Calculated properties

We ran r²SCAN+rVV10 on a-As₃₉Ge₈S₇Se₄₆ (remark: a learned potential made the glass) and found that its mass density is 4.232 g/cc, its elastic modulus is 16.3 GPa, its mean number of nearest neighbours is 2.56, its average bond length is 2.410 Å and its ΔEf is -0.0675 eV per atom.
When amorphous In45Zn36Sn19 oxide is calculated with r²SCAN+rVV10 (remark: a learned potential made the glass), the mass density is 6.506 g/cc, the elastic modulus is 111 GPa, the average cation CN is 5.23, the average bond length is 2.095 Å and the ΔEf is -1.72 eV per atom.
When a-Al₂O₃-B₂O₃-ZrO₂ (42.9 mol% B₂O₃ and 9.5 mol% ZrO₂, balance Al₂O₃) is calculated with r²SCAN+rVV10 (remark: a learned potential made the glass), the mass density is 2.791 g/cc, the elastic modulus is 94.3 GPa, the average cation CN is 4.01, the average bond length is 1.687 Å and the ΔEf is -2.91 eV per atom.
When a-Ga₂O₃-In₂O₃-ZrO₂ (31 mol% Ga₂O₃ and 24 mol% In₂O₃, balance ZrO₂) is calculated with r²SCAN+rVV10 (remark: a learned potential made the glass), the mass density is 5.790 g/cc, the elastic modulus is 117 GPa, the average cation CN is 5.44, the average bond length is 2.057 Å and the ΔEf is -2.47 eV per atom.
When amorphous Al63Si37 oxynitride with 47% N is calculated with r²SCAN+rVV10 (remark: a learned potential made the glass), the mass density is 3.050 g/cc, the elastic modulus is 187 GPa, the average cation CN is 4.19, the average bond length is 1.799 Å and the ΔEf is -2.18 eV per atom.
We ran r²SCAN+rVV10 on a-Ge₁₈P₇Te₇₅ (remark: a learned potential made the glass) and found that its mass density is 5.364 g/cc, its elastic modulus is 20.1 GPa, its mean number of nearest neighbours is 2.55, its average bond length is 2.686 Å and its ΔEf is 0.0936 eV per atom.
When a-Ba₀.₂₃Te₀.₇₇O₁.₇₇ is calculated with r²SCAN+rVV10 (remark: a learned potential made the glass), the mass density is 5.433 g/cc, the elastic modulus is 35.8 GPa, the average cation CN is 4.85, the average bond length is 2.279 Å and the ΔEf is -1.53 eV per atom.
When a-In₂O₃-MgO-SnO₂ (37 mol% In₂O₃ and 21.9 mol% SnO₂, balance MgO) is calculated with r²SCAN+rVV10 (remark: a learned potential made the glass), the mass density is 6.055 g/cc, the elastic modulus is 120 GPa, the average cation CN is 5.53, the average bond length is 2.114 Å and the ΔEf is -2.06 eV per atom.
When amorphous Si89La11 oxynitride with 65% N is calculated with r²SCAN+rVV10 (remark: a learned potential made the glass), the mass density is 3.322 g/cc, the elastic modulus is 159 GPa, the average cation CN is 4.28, the average bond length is 1.863 Å and the ΔEf is -1.75 eV per atom.
When amorphous Co₀.₆Ti₀.₁W₀.₁B₀.₂ alloy is calculated with r2SCAN meta-GGA (remark: a learned potential made the glass), the mass density is 9.410 g/cc, the mean number of nearest neighbours is 12.0, the average bond length is 2.473 Å and the ΔEf is -0.0256 eV per atom.
When amorphous Hf83La17 oxide is calculated with r²SCAN+rVV10 (remark: a learned potential made the glass), the mass density is 8.866 g/cc, the elastic modulus is 138 GPa, the average cation CN is 6.56, the average bond length is 2.187 Å and the ΔEf is -3.75 eV per atom.
We ran r²SCAN+rVV10 on amorphous La₂O₃-doped SiO₂ (22.7 mol% La₂O₃) (remark: a learned potential made the glass) and found that its mass density is 4.082 g/cc, its elastic modulus is 71.7 GPa, its average cation CN is 5.20, its average bond length is 2.086 Å and its ΔEf is -3.29 eV per atom.